DFT results

Ba2Sr8Ni [P-1] by r2SCAN meta-GGA => Ni quadrupolar coupling constant C_Q (absolute value) 2.48 MHz, highest nuclear quadrupole resonance frequency of nickel 1.26 MHz
monoclinic O9S2Ta2 [P21/c, no. 14] by r2SCAN meta-GGA => B/G ratio 1.88, longitudinal speed of sound 4.90 km/s, sound velocity v_T (shear mode) 2.73 km/s, mean acoustic wave velocity 3.04 km/s, Debye characteristic temperature 376 K, κ_min 0.99 W/(m·K)
orthorhombic In2PdY [Cmcm, no. 63] by r2SCAN meta-GGA => DOS at E_F 0.40 per eV per atom
tetragonal GeLa6Zn [I4/mmm, no. 139] by r2SCAN meta-GGA => lightness in the CIE L*a*b* color space 85, a* value -1, CIE 1976 b* coordinate 3, CIELAB chroma C* 3
monoclinic HfSe4V [C2/m, no. 12] by r2SCAN+rVV10 => volume magnetization μ_0M 0.096 T, spin polarization at the Fermi level 46 %
hexagonal GaInPd2Ti2 [P-6m2, no. 187] by r2SCAN meta-GGA => main component V_zz of the EFG tensor at Ti -4.10 ×10²¹ V/m², EFG asymmetry parameter η at the Ti site 0.02, Ti quadrupolar coupling constant C_Q (absolute value) 24.5 MHz, highest nuclear quadrupole resonance frequency of titanium 5.25 MHz, main component V_zz of the EFG tensor at In 14.4 ×10²¹ V/m², EFG asymmetry parameter η at the In site 0.00
trigonal BaO3Sr2 [P-3m1, no. 164] by r2SCAN meta-GGA => main component V_zz of the EFG tensor at Ba -9.58 ×10²¹ V/m², EFG asymmetry parameter η at the Ba site 0.00, Ba quadrupolar coupling constant C_Q (absolute value) 54.6 MHz, highest nuclear quadrupole resonance frequency of barium 27.3 MHz, main component V_zz of the EFG tensor at Sr 1.84 ×10²¹ V/m², EFG asymmetry parameter η at the Sr site 0.00
tetragonal Br2FMnRb [P4/mmm, no. 123] by r2SCAN+U+rVV10 => electron effective mass 0.38 mₑ
triclinic P2Se7 [P-1, no. 2] by HSE06 hybrid DFT => calculated bandgap 1.7 eV
cubic Mg7Sb [Fm-3m, no. 225] by r2SCAN meta-GGA => bulk modulus 44 GPa
V2B [Fddd] by r2SCAN meta-GGA => lightness in the CIE L*a*b* color space 81, a* value -1, CIE 1976 b* coordinate 2, CIELAB chroma C* 2
orthorhombic O10PuTa3 [Fddd, no. 70] by r2SCAN meta-GGA => mean atomic volume 14 Å^3/atom
orthorhombic ClO3SeY [Pnma, no. 62] by r2SCAN meta-GGA => energy above hull (E_hull) 0.0 meV/atom, E_coh per atom 4.97 eV/atom, D_calc 3.75 g/cc
triclinic F5O7V4 [P1, no. 1] by r2SCAN+U => second-order elastic constant C11 60.0 GPa, second-order elastic constant C12 3.5 GPa, second-order elastic constant C13 -21.9 GPa, second-order elastic constant C22 147 GPa, second-order elastic constant C23 36.0 GPa, second-order elastic constant C33 62.4 GPa
HgAu2Te2 [C2/m] by r2SCAN+rVV10 => energy above hull (E_hull) 69 meV/atom, E_coh per atom 2.70 eV/atom, D_calc 9.76 g/cc, ΔH_f (incl. SOC) -0.009 eV/atom
rhombohedral MnNa3Np3S8 [R-3m, no. 166] by r2SCAN meta-GGA => total magnetic moment per atom 1.0 μB/atom
rhombohedral AsMgNi [R-3m, no. 166] by r2SCAN meta-GGA => lightness in the CIE L*a*b* color space 64, a* value 6, CIE 1976 b* coordinate -1, CIELAB chroma C* 6
trigonal BaF6GaRb [P-31c, no. 163] by r2SCAN meta-GGA => electron effective mass 0.53 mₑ
trigonal Mo2SSe2Te [P3m1, no. 156] by r2SCAN+rVV10 => reflectance at 450 nm 46 %, reflectance at 550 nm 43 %, reflectance at 633 nm 41 %, reflectance at 650 nm 42 %
Pd6Sn2Se [P-62m] by r2SCAN meta-GGA => main component V_zz of the EFG tensor at Sn 16.8 ×10²¹ V/m², EFG asymmetry parameter η at the Sn site 0.00, main component V_zz of the EFG tensor at Se -5.91 ×10²¹ V/m², EFG asymmetry parameter η at the Se site 0.00
tetragonal In3Pt12Sb [P4/mmm, no. 123], 121Sb Mössbauer effect by r2SCAN meta-GGA => isomer shift at Sb nuclei (InSb standard) 0.33 mm/s, Mössbauer quadrupole coupling of antimony -0.43 mm/s, main component V_zz of the EFG tensor at Sb 0.98 ×10²¹ V/m², EFG asymmetry parameter η at the Sb site 0.00
tetragonal AlCu12Ga3 [P4/mmm, no. 123] by r2SCAN meta-GGA => DOS at E_F 0.27 per eV per atom
trigonal BaF6TlV [P3m1, no. 156] by r2SCAN+U => absolute value of the spin moment μ_S at the V site (SOC included) 1.53 Bohr magnetons, net spin magnetic moment including spin–orbit interaction 2.00 μB per formula unit
monoclinic As4Ir2Sr3 [C2/m, no. 12] by r2SCAN meta-GGA => second-order elastic constant C44 17.7 GPa, second-order elastic constant C55 33.4 GPa, second-order elastic constant C66 41.1 GPa, second-order elastic constant C15 19.1 GPa, second-order elastic constant C25 10.8 GPa, second-order elastic constant C35 0.3 GPa